Computed values

Task: estimate the GGA-PBEsol result for Pca2₁ HfO2 with 6.25% Cr on cation sites, compensated by vacancies on 1.56% of O sites (stress-free, one quasi-random Hf30Cr2O63 cell, single domain, axis 1 the long one and 3 along the polarization as counted from fluorite) (remark: not checked against measurements).
Answer: piezoelectric strain coefficient d33 -2.6 pm/V, piezoelectric strain coefficient d31 -2.3 pm/V, piezoelectric strain coefficient d32 -1.4 pm/V, piezoelectric strain coefficient d15 -3.0 pm/V, piezoelectric strain coefficient d24 6.5 pm/V and piezoelectric strain coefficient d33,f of a laterally clamped film, along c -3.81 pm/V

Task: estimate the r2SCAN-D4//ωB97X-D3(BJ) result for the gas-phase dissociative ionization e⁻ + Si(CH2tBu)Cl3 → Si(CH2tBu)Cl2⁺ + Cl + 2 e⁻ (remark: not checked against measurements).
Answer: thermodynamic energy threshold E_thr at 0 K 11.55 eV

Q: What does ωB97M-V/SMD//B3LYP-D4 with no outer waters give for the solution-phase reaction C2H4O3 + [MoO4]²⁻ → H2O + [MoO3(C2H2O3)]²⁻ (solvent: water) (ligand, in any protonation state: glycolate) (remark: not checked against measurements, and ωB97M-V/SMD's mean absolute error on binding constants is 8.1 log units)?
A: The base-10 logarithm of the equilibrium constant at 25 °C is 6.0 and the ΔrG° at 25 °C is -34.1 kJ mol⁻¹.

Q: What does ωB97M-V/SMD//B3LYP-D4 give for the aqueous Si(OSiH3)3-OH + H2SO4 reaction (Si–O cleavage, SiO2 cluster model) (3 further explicit waters, etchant at 1 mol/L, its parts already together, associative path) (remark: this method missed its lab check)?
A: The gas-phase electronic component of the free-energy barrier at 25 °C is -65.9 kJ mol⁻¹, the ΔΔG‡_solv (continuum model, 25 °C) is 65.5 kJ mol⁻¹, the ΔZPE‡ at 25 °C is 9.4 kJ mol⁻¹, the thermal enthalpy correction to ΔG‡ (excluding ZPE) at 25 °C is -2.3 kJ mol⁻¹ and the −TΔ‡S (25 °C) is 66.9 kJ mol⁻¹.

Task: estimate the ωB97M-V//r2SCAN+rVV10 result for the etch step *HfCl + HCl(g) → *HfCl-Cl + H (on 1 O) (HCl splitting its H-Cl bond; once the site has reacted with 1 HCl) on clean monoclinic HfO2(-111) surface (1.31 nm² cell) (remark: not checked against measurements; a higher saddle may lie on the way; a lower path may exist; the saddle covers only a later part of the step).
Answer: Ea from the initial state of the path 0.32 eV and transition-state energy relative to the separated reactants -0.81 eV

Q: What does binary-encounter-Bethe (BEB) theory on Hartree-Fock orbitals with an ωB97M-V threshold give for gaseous SnMe3(CH2Ph) (name: (benzyl)trimethyltin) (remark: not checked against measurements)?
A: The 10 eV total electron ionisation (EI) cross-section is 0.650 Å², the 12 eV total electron ionisation (EI) cross-section is 1.93 Å², the 15 eV total electron ionisation (EI) cross-section is 4.45 Å², the 20 eV total electron ionisation (EI) cross-section is 10.7 Å², the 30 eV total electron ionisation (EI) cross-section is 19.5 Å² and the 50 eV total electron ionisation (EI) cross-section is 26.7 Å².

Task: estimate the ωB97M-V//ωB97X-D3(BJ) result for the reaction CrO2F⁺(g) → CrOF⁺(g) + O(g) (remark: not checked against measurements; unsure, as CCSD(T) disagrees; the double hybrid and the other functionals disagree).
Answer: reaction energy for dissociation at 0 K 2.43 eV

Task: estimate the HSE06 on r2SCAN geometries result for a Zn atom (bonded to 3 O; to 4 O without the defect; 2.58 Å from the defect) at an O vacancy holding one H (charge +1; as H on metal; the missing O was bonded to 2 In, 1 Ga and 1 Zn; nearest metals Ga at 1.7 Å, In at 2.4 Å, Zn at 2.6 Å, In at 2.8 Å and Zn at 3.2 Å) in amorphous InGaZnO4 (remark: such values missed their lab check; a learned potential made the glass).
Answer: electric quadrupole interaction constant C_Q(⁶⁷Zn) 50.4 MHz

Task: estimate the PBEsol ΔSCF on r2SCAN+rVV10 geometries result for an F atom (bonded to Mo; 2.1 Å above the adsorbate-free surface's top heavy atom) of intact adsorbed MoF6 on clean c-TaN(100) with a distorted structure (coverage 0.65 per nm²) (remark: not checked against measurements; the thin slab distorts; the surface is metastable, as it has a lower form; the slab is probably too thin, so it may be 0.4 eV off; at best metastable, as a reacted form is lower).
Answer: F 1s core-level shift (CLS) from F bound to Mo in gas-phase MoF6 after conversion to the vacuum scale by adding the adsorbate-free surface's work function -6.10 eV

Task: estimate the harmonic transition-state theory on rev-vdW-DF2 result for C–H bond cleavage of C5H6* to C5H5* and H* over Al-terminated Al3Ta(110) (remark: this method missed its lab check on barriers; a lower minimum than the products' lies just after the saddle).
Answer: log₁₀(k_−1/s⁻¹), reverse step, per site with θ = 1 for each reacting adsorbate, T = 300 °C 7.0

Q: What does RPBE//rev-vdW-DF2 give for atomic N on Rh(211) (remark: the same calculation in rev-vdW-DF2 missed its lab check)?
A: The formation energy ΔEf with respect to gaseous NH3 and H2 is 0.58 eV.

Task: estimate the LAK on r2SCAN geometries result for an O vacancy (charge +1; the missing O was bonded to 2 In and 2 Zn; nearest metals In at 2.0 Å, Zn at 2.3 Å, Zn at 2.5 Å, In at 2.7 Å and Zn at 3.2 Å) in amorphous In-Zn mixed oxide with a molar In-to-Zn ratio of 1:2 (remark: not checked against measurements; a learned potential made the glass; it may ionize in a larger cell; this form is never the stable one in HSE06).
Answer: standard deviation of the complete electron paramagnetic resonance line shape from hyperfine coupling to indium, gallium and hydrogen nuclei 199.4 mT, standard deviation of the full EPR spectrum due to In, Ga and H hyperfine splittings excluding the largest-contributing nucleus 9.3 mT and fractional spin participation ratio in a supercell of approximately 160 atoms 0.068

Q: What does PBEsol on rescaled r2SCAN geometries (VASP) give for sulfur occupying the silicon site at a fault with the (4,1) stacking sequence on the (0001) plane of SiC (silicon carbide) (P6_3mc) (4H polytype, Zhdanov numbers counted towards the Si face, charge 0, relative to its cubic site in the bulk) (remark: not checked against measurements; a lower structure may be missing)?
A: The relative energy of the site with local cubic stacking 0.3 Å from the fault midplane on the cation-face side is -0.126 eV and the segregation energy E_seg (negative if favorable) in locally cubic stacking, 2.2 Å from the fault center on the anion-face side is -0.084 eV.

Q: What does rev-vdW-DF2//r2SCAN+rVV10 give for the reaction Al* + F* + H2(g) → AlH* + HF(g) at a top Al atom (originally bonded to 3 O and 3 F) on fluorine-passivated α-Al2O3(0001) with 15.3 fluorine atoms per nm² (1.37 nm² cell) (remark: not checked against measurements)?
A: The ligand-uptake reaction energy is 1.99 eV.

Q: What does HSE06 on r2SCAN geometries give for a Zn atom (neighbours O at 1.91, 1.92 and 1.94 Å; nearest metal Zn at 2.99 Å; 2.37 Å from the defect) at an O vacancy (charge +2; the missing O was bonded to 4 Zn; nearest metals Zn at 2.0 Å, Zn at 2.4 Å, Zn at 2.4 Å, Zn at 2.5 Å and Zn at 3.2 Å) in amorphous In-Zn oxide (In:Zn = 1:5) (remark: such values missed their lab check; a learned potential made the glass; includes a lasting rearrangement of the glass)?
A: The electric quadrupole interaction constant C_Q(⁶⁷Zn) is 52.5 MHz and the asymmetry ηQ of the quadrupole coupling tensor is 0.12.

Q: What does ωB97M-V//ωB97X-D3(BJ) give for the gas-phase dissociative ionization e⁻ + SiClBr3 → SiBr3⁺ + Cl + 2 e⁻ (remark: not checked against measurements)?
A: The thermodynamic energy threshold E_thr at 0 K is 12.10 eV.

Q: What does HSE give for Ca-Sn co-doped wurtzite AlN with 12.5% Ca and 12.5% Sn on the cation sites (stress-free, one quasi-random Al36Ca6Sn6N48 cell)?
A: The piezoelectrically stiffened longitudinal sound velocity along the c axis is 8.98 km/s.

Q: What does r²SCAN give for the 11 O atoms (those within 4 Å of the defect) at an O vacancy (charge +2; the missing O was bonded to 3 Ga; nearest metals Ga at 1.8 Å, Ga at 2.2 Å, Ga at 2.4 Å, Ga at 2.4 Å and Ga at 3.2 Å) in amorphous-phase Ga2O3 (remark: not checked against measurements; a learned potential made the glass; includes a lasting rearrangement of the glass; without the cell's charged background, about 0.2 eV higher per unit of positive charge)?
A: The average initial-state O 1s core-level binding energy shift relative to the same atoms in the defect-free structure is 0.35 eV.

Q: What does HSE06 on r2SCAN geometries give for an O atom (bonded to 2 In and 2 Zn; 3.89 Å from the defect) at interstitial H (charge +1; as a hydroxyl; nearest metals In at 2.5 Å, In at 2.7 Å, In at 2.7 Å, Zn at 2.8 Å and Zn at 2.9 Å) in amorphous In-Zn mixed oxide with a molar In-to-Zn ratio of 1:1 (remark: such values missed their lab check; a learned potential made the glass; includes a lasting rearrangement of the glass)?
A: The ¹⁷O quadrupolar coupling constant C_Q is 0.91 MHz.

Q: What does B2GP-PLYP-D3(BJ)//ωB97X-D3(BJ) give for the gas-phase dissociative ionization e⁻ + AlMe2(OAc) → AlMe2 + OAc⁺ (rearranged) + 2 e⁻ (remark: not checked against measurements)?
A: The thermodynamic energy threshold E_thr at 0 K is 13.59 eV.

Q: What does r2SCAN on rescaled PBEsol geometries give for an unsupported (110) film with a thickness of 1.2 nm, made of CoAl (cobalt aluminide) (Pm-3m) (6 atomic layers, with 8.9 Cl atoms/nm² adsorbed in an ordered layer on the top face) (remark: not checked against measurements; the adsorbed atoms are so close that they probably repel and overlap)?
A: The adsorption energy per Cl atom relative to ½ Cl2 (negative = bound, no ZPE) is -1.83 eV.

Q: What does ωB97M-V without VV10//ωB97X-D3(BJ) give for gaseous IrHF3 (name: trifluorohydridoiridium)?
A: The μ is 1.01 D.

Task: estimate the r2SCAN+rVV10 result for the reaction Si-H + CH3OH → Si-OCH3 + H2 of one molecule with one Si-H bond in amorphous SiN:H containing 20 at.% hydrogen (modeled as Si44N62H26) (at one 1.47 Å bond picked for a low transition state, with the attacked Si bonded to 1 H and 3 N, and the leaving H to 1 Si, with the molecule beside it, before it reacts) (remark: the glass is a bond-switching model).
Answer: distance of the departing hydrogen atom from the attacked silicon atom 1.47 Å, separation between the Si under attack and the incoming molecule's O 4.89 Å, distance d(O–H) between the molecule's O and the H being transferred 0.98 Å and distance d between the departing hydrogen and the hydrogen being transferred 3.91 Å

Q: What does optB88-vdW//r2SCAN+rVV10 give for the reaction N-H* + Mo(PhEt)2 → N-Mo(PhEt)(PhEt·H)* (Mo(PhEt)2 = bis(ethylbenzene)molybdenum) on NH2/NH-terminated amorphous Si3N4 (4.3 NH2/nm², 4.3 NH/nm²) (1.16 nm² cell) (remark: r2SCAN+rVV10 missed its lab check on barriers; a lower path may exist; a structure isn't fully relaxed; its edge-sharing tetrahedra may be unusually reactive; one patch of a glass that a learned potential made; the slab has a lower form)?
A: The transition-state energy relative to the separated reactants is 0.61 eV.

Q: What does GGA-PBEsol give for interstitial Li in Si (silicon) (in the lowest form on its migration path) (remark: the same calculation in r2SCAN missed its lab check)?
A: The triply degenerate eigenvalue of the elastic dipole tensor (q = +1, EF = Ev, > 0 for dilatation of the crystal) is 3.7 eV.

Task: estimate the r2SCAN+rVV10 result for wurtzite AlN co-doped with Mg on 2.08% of cation sites and O on 2.08% of anion sites (stress-free, one quasi-random Al47MgN47O cell, lowest unconstrained path found for polarization reversal in 48 formula units) (remark: not checked against measurements).
Answer: ferroelectric switching barrier 88.8 meV per formula unit

Task: estimate the DD-r2SCAN result for a vacant N site in AlN (aluminum nitride) (net spin 0 μB at charge +1 and 1 μB at charge 0).
Answer: mass-weighted structural difference ΔQ = (Σ mi ΔR_i²)^½ between charge states +1 and 0 1.76 amu^½ Å and largest atomic displacement between the +1 and 0 charge states 0.14 Å

Task: estimate the PBE0-D3(BJ)//ωB97X-D3(BJ) result for bond scission in a free MnO(OH)2 molecule to form MnO(OH) and OH (remark: not checked against measurements).
Answer: ΔE_diss(0 K) 3.14 eV

Task: estimate the r2SCAN+rVV10 result for lone Hf atom on a substrate-free pristine 1T-HfSe2 single layer (at the transition state for passing through) (remark: the spin state depends on the k-mesh).
Answer: Hirshfeld magnetic moment of Hf 0.42 Bohr magnetons and total magnetization 0 Bohr magnetons

Q: What does PBEsol (partly with r2SCAN force constants) + T-matrix and Boltzmann transport give for Hf at the B position in c-boron nitride (charge +1, no free-carrier scattering, 1e20 defects/cm³) (remark: the same calculation in r2SCAN missed its lab check on dopants that give free carriers; the defect's scattering is probably a little low; from a small supercell, whose images affect the defect strongly)?
A: The lattice thermal conductivity κL at 300 K including only the force-constant perturbation of the defect is 324 W m⁻¹ K⁻¹.

Q: What does CCSD(T)//ωB97X-D3(BJ) give for H⁺ fragment ion production via e⁻ + SiH2(OSiH3) → SiH(OSiH3) + H⁺ + 2e⁻ in the gas phase (remark: not checked against measurements)?
A: The thermodynamic energy threshold E_thr at 0 K is 16.01 eV.

Task: estimate the PBEsol + Landauer transport result for the Σ77 (8-23)[11-2] symmetric tilt grain boundary in bcc W (remark: the same calculation in r2SCAN missed its lab check).
Answer: resistance-area product 1.41 fΩ m², mean probability of electron backscattering at the interface 57.0 % and areal Landauer conductance 0.4052 ×10¹⁵ S/m²